Simulation summary

monoclinic HfO2 (P21/c), S on O's site next to Ti on Hf's site, charge +1, spin 1/2, on the O site with 3 Hf at a mean 2.08 Å, about C1 symmetry, nucleus: O with 3 Hf at 2.07 to 2.13 Å, 3.05 Å from the atom with the most spin
functional: hybrid DFT (HSE06)
remark: this charge is never the stable one
smallest-magnitude principal value of the ¹⁷O hyperfine tensor: -2.45 MHz
¹⁷O principal hyperfine coupling constant (middle by magnitude): -2.49 MHz
¹⁷O HFC principal value A_ii (greatest in magnitude): -14.2 MHz
core spin-polarisation contribution to A_iso(¹⁷O): 3.06 MHz

theta-alumina, Mg_Al–Si_Al complex, charge +1, spin 1/2, on the Al site with 4 O at a mean 1.77 Å and the Al site with 6 O at a mean 1.93 Å, about C1 symmetry, nucleus: O with 3 Al at 1.77 to 1.88 Å, 2.6 Å from the atom with the most spin
functional: hybrid DFT (HSE06)
remark: HSE06, which gave the structure, may spread the hole too far
smallest-magnitude principal value of the ¹⁷O hyperfine tensor: -1.33 MHz
¹⁷O principal hyperfine coupling constant (middle by magnitude): -1.55 MHz
¹⁷O HFC principal value A_ii (greatest in magnitude): -37.9 MHz
core spin-polarisation contribution to A_iso(¹⁷O): 9.83 MHz